Si0.75Ge0.25(001)/SiO2 interface with Si0.75Ge0.25 pseudomorphically strained to Si, Si dangling bond (backed by two Si and one Ge, a centre of the Pb family) near the interface, 0.9 Å into the Si0.75Ge0.25 from interface 1, total charge 0, reaction: Si-H + H2O → Si-OH + H2
functional: r²SCAN
remark: one path at one site in one model; an end point may not be fully relaxed; the reactants have a lower arrangement; not checked against measurements
relative energy of the initial configuration (zero: neutral passivated defect alone + gaseous H2O): -0.01 eV

Si_2O≡Si dangling bond near the interface in Si(001)/SiO2/HfO2, 0.6 Å into the Si from interface 1, the upper (001) face of Si against SiO2, total charge 0, reaction: Si-H + H2O → Si-OH + H2
functional: r2SCAN+rVV10
remark: one path at one site in one model; not checked against measurements
relative energy of the initial configuration (zero: neutral passivated defect alone + gaseous H2O): -1.84 eV
energy at the top of the reaction barrier, taking the isolated uncharged passivated site plus H2O in vacuum as zero: 1.39 eV

a C dangling bond (backed by three Si) near the interface of SiO2 on the polar faces of 4H-SiC, 0.8 Å into the 4H-SiC from interface 2, the C face, (000-1), of 4H-SiC against SiO2, total charge 0, reaction: C-H + H2O → C-OH + H2
functional: HISS
remark: one path at one site in one model; an end point may not be fully relaxed; not checked against measurements
relative energy of the initial configuration (zero: neutral passivated defect alone + gaseous H2O): 1.01 eV

a Si dangling bond (backed by two Ge and one O) near the interface of HfO2/SiO2 on Si0.75Ge0.25(001) strained to Si, 0.4 Å into the Si0.75Ge0.25 from interface 4, the lower (001) face of Si0.75Ge0.25 against SiO2, total charge 0, reaction: Si-F + H2O → Si-OH + HF
functional: HISS
remark: one path at one site in one model; the molecule starts bonded to another atom; not checked against measurements
relative energy of the initial configuration (zero: neutral passivated defect alone + gaseous H2O): -1.46 eV

threefold-coordinated Ge atom with one dangling bond and three O neighbours, near the interface between GeO2 and Ge(001), 3.7 Å into the amorphous GeO2 from interface 2, total charge 0, reaction: Ge-H + H2O → Ge-OH + H2
functional: r2SCAN+rVV10
remark: one path at one site in one model; not checked against measurements
relative energy of the initial configuration (zero: neutral passivated defect alone + gaseous H2O): -0.74 eV
energy at the top of the reaction barrier, taking the isolated uncharged passivated site plus H2O in vacuum as zero: 1.43 eV

Si4O5N2 on (001) silicon, Si dangling bond (backed by three Si, a model of the Pb1 centre) near the interface, 1.0 Å into the Si from interface 2, total charge 0, reaction: among the atoms of Si-F + H2O, a step that breaks Si-F and Si-O and forms Si-O and Si-F
functional: r2SCAN+rVV10
remark: one path at one site in one model; not checked against measurements
relative energy of the initial configuration (zero: neutral passivated defect alone + gaseous H2O): -0.54 eV
E_final − [E(isolated neutral passivated site) + E(H2O, gas)]: 0.26 eV

Si2N2O on (001) silicon, Si dangling bond (backed by three Si, a centre of the Pb family) near the interface, 0.8 Å into the Si from interface 1, total charge 0, reaction: Si-H + H2O → Si-OH + H2
functional: r²SCAN
remark: one path at one site in one model; the bonds that change differ from those named; not checked against measurements
relative energy of the initial configuration (zero: neutral passivated defect alone + gaseous H2O): 0.00 eV
energy at the top of the reaction barrier, taking the isolated uncharged passivated site plus H2O in vacuum as zero: 2.06 eV
E_final − [E(isolated neutral passivated site) + E(H2O, gas)]: -0.23 eV

Ga dangling bond backed by two As atoms and one O atom near the Al2O3 interface with the cation-terminated (001) face of In0.5Ga0.5As, 0.5 Å into the In0.5Ga0.5As from interface 2, the lower cation-terminated (001) face of In0.5Ga0.5As against Al2O3, total charge 0, reaction: Ga-H + H2O → Ga-OH + H2
functional: r2SCAN+rVV10
remark: one path at one site in one model; an end point may not be fully relaxed; not checked against measurements
relative energy of the initial configuration (zero: neutral passivated defect alone + gaseous H2O): -0.78 eV